{"formula": "SrAs2P", "sg": "C2/m", "xc": "DFT-r2SCAN", "mean Bader basin volume (Sr) [Å³]": 19.6, "mean Bader basin volume (As) [Å³]": 28.1, "mean Bader basin volume (P) [Å³]": 22.1}
{"formula": "CoThI", "sg": "P3̄m1, #164", "xc": "r2SCAN+rVV10", "mean Bader basin volume (Co) [Å³]": 16.6, "mean Bader basin volume (Th) [Å³]": 23.9, "mean Bader basin volume (I) [Å³]": 41.9}